First-principles data

[r2SCAN+rVV10] initially bare Mo(211), after adsorbing 4.1 Br per nm², 0.97 nm² cell (remark: from a provisional projection; r2SCAN+rVV10's magnetism here may be an artefact): mean ICOHP of the intact back bonds to Mo before the modification (surface Mo bonded to 1 Br of the added atoms) = -2.58 eV, mean ICOHP of the intact back bonds to Mo after the modification (surface Mo bonded to 1 Br of the added atoms) = -2.42 eV